Calculated properties

## rhombohedral HfTi$_2$Cr$_2$N$_5$ (No. 160)
PBE results
net magnetic moment μ: 0.41 Bohr magnetons per atom

## monoclinic Ba$_3$CuVO$_6$ (No. 15)
PBE+U results
net magnetic moment μ: 0.18 Bohr magnetons per atom

## spinel Ni$_2$GeO$_4$, under biaxial strain of +0.75% in the (001) plane
PBEsol0 results
net magnetic moment μ: 0.57 Bohr magnetons per atom

## orthorhombic CoPdB (No. 46)
AM05 results
net magnetic moment μ: 0.22 Bohr magnetons per atom

## tetragonal Ni$_2$Ga$_2$N (No. 123), in the unit cell of Ni$_2$Fe$_2$N
LDA results
net magnetic moment μ: 0.00 Bohr magnetons per atom

## Fe3Co4Ni2Si3 (P-3m1), +2% biaxial strain in the (0001) plane
optB88-vdW results
net magnetic moment μ: 1.14 Bohr magnetons per atom

## tetragonal FeCoCdPb (No. 99)
PBEsol results
net magnetic moment μ: 0.86 Bohr magnetons per atom

## tetragonal VNbO$_4$ (No. 115), in the unit cell of AlNbO$_4$
PBEsol results
net magnetic moment μ: 0.33 Bohr magnetons per atom